Simulation summary

* hexagonal SiGa (No. 194): r2SCAN (remark: doubtful: it includes the strain energy of another functional's geometry) energy per atom referenced to the I-4m2 structure 52.67 meV per atom
* SnGe (P63/mmc): GFN1-xTB (tight binding) energy per atom referenced to the I-4m2 structure -17.57 meV per atom
* zinc-blende SiGe (No. 216): PBE energy per atom referenced to the I-4m2 structure 4.57 meV per atom
* wurtzite aluminum antimonide: WC energy per atom referenced to the I-4m2 structure -179.4 meV per atom
* α-quartz silica (No. 154): rigid-ion Morse (force field) energy per atom referenced to the I-4m2 structure -266.6 meV per atom
* hexagonal SiIn (No. 186): r2SCAN+D3(BJ) (remark: doubtful: it includes the strain energy of another functional's geometry) energy per atom referenced to the I-4m2 structure 30.87 meV per atom
* CdHgSeTe (R3m): PET-OMAD-S (machine-learned potential) energy per atom referenced to the I-4m2 structure 10.86 meV per atom